Formula	Space group	Case	Theory	Remark	Result	experiment
GeBiSbTe₄	R3m	-	hybrid DFT (HSE06)	-	computed band-gap energy 0.4 eV	GeBiSbTe4 (trigonal, R-3m): band gap = 0.2 eV
alpha-tungsten disilicide	-	neutral missing tungsten atom, 27-atom cell, W-rich	PET-OMat-S (machine-learned potential)	-	defect formation energy 3.4 eV	-
Bi$_3$SbTe$_6$	Pm, no. 6	two-dimensional crystal, 1 layer	DFT (LDA)	-	EA 4.6 eV	-
PdNiSi$_2$	Pmn2$_1$, no. 31	(010) slab, 10.9 Å film	DFT (LDA)	-	electronic density of states near the Fermi level (within about 0.2 eV) 0.320 states/eV per atom	-
titanium trisulfide	-	two-dimensional crystal	DFT (r2SCAN)	-	ionization potential 5.6 eV	-
Ba2PdO3	-	(100) film, about 10 Å thick	DFT (r2SCAN)	-	work function Φ 2.4 eV	-
Cd2ZnS2Se	I-4m2	neutral Se vacancy, 30-atom cell	DFT (PBEsol)	-	computed width of the largest electronic gap close to E$_F$ 1.122 eV; computed gap between the highest occupied and lowest unoccupied levels 1.122 eV	-
Hf$_3$C$_2$N	Immm, no. 71	-	DFT (PBEsol)	-	electronic density of states near the Fermi level (within about 0.4 eV) 0.187 states/eV per atom	-
PbSiGeC	I2$_1$2$_1$2$_1$, no. 24	-	PET-OMat-S (machine-learned potential)	-	isotropic shear modulus μ (Hill approximation) 37.53 GPa; E$_{Hill}$ 95.61 GPa; maximum phonon frequency at Γ (simulation cell) 706.4 cm-1; enthalpy of mixing ΔH$_{mix}$ from the P$\bar{4}$m2 end members PbSiGe$_2$ and PbSiC$_2$ 115.8 meV/atom; VRH Poisson's ratio 0.274; polycrystalline longitudinal sound velocity 4.227 km/s	-
GaAl5N6	P31m	neutral N vacancy (site 1 of 3), 36-atom cell, from the pure elements	SevenNet-0 (machine-learned potential)	-	defect formation energy 6.0 eV	-
Li$_2$AgCl$_3$	Immm, no. 71	(010) slab, 7.9 Å film	DFT (PBE)	-	ionization potential 5.5 eV	-
MoRu	P$\bar{6}$m2, no. 187	(11$\bar{2}$0) slab, 8.2 Å film	BLYP	-	computed band-gap energy 0.0 eV	bulk Mo0.5Ru0.5 (alloy): band gap = 0 eV (a metal, no gap)
Mg$_2$ZnO$_3$	P$\bar{3}$m1, no. 164	-	hybrid DFT (HSE06)	-	computed width of the largest electronic gap close to E$_F$ 4.643 eV; computed gap between the highest occupied and lowest unoccupied levels 4.643 eV	-
W$_2$RuIrO$_8$	Cmm2, no. 35	neutral iridium-on-tungsten antisite defect (site 2 of 2), 24-atom cell	AM05	doubtful: the average over energy may be far from the value at the Fermi level itself, and can even change the other way	electronic density of states near the Fermi level (within about 0.4 eV) 0.301 states/eV per atom	-
t-tellurium	-	neutral vacancy, 27-atom cell, from the pure elements	DFT (PBE)	doubtful	defect formation energy 0.7 eV	Te (P3121): vacancy formation energy = 0.8 eV (single crystal, approximate, from quenched-in acceptor concentration attributed to vacancies, quenching)
MgSn$_3$O$_4$	Pmm2, no. 25	two-dimensional crystal, 1 layer	PBE+D3(BJ)	-	mean nearest-neighbour distance 2.104 Å; distance between the outermost atomic planes 2.388 Å; lattice parameter a 3.913 Å; cell parameter along the b axis 7.561 Å	-